DFT results

compound  system  theory  result
S on the Si site at the (103)[010] symmetric tilt grain boundary in C11b MoSi<sub>2</sub>  energetically preferred site, 0.99 nm² of boundary area per solute atom  r2SCAN  shortest S-Mo distance from the solute 2.59 Å; shortest S-Si distance from the solute 2.68 Å; Bader charge of the S solute -0.92 e; Voronoi volume of the S solute 14.0 Å³
S solute at the Σ13 (431)/[-111] symmetrical tilt grain boundary of bcc Mo  energetically preferred site, 1.01 nm² of boundary area per solute atom  r2SCAN  shortest S-Mo distance from the solute 2.31 Å; Bader charge of the S solute -1.24 e; Voronoi volume of the S solute 13.0 Å³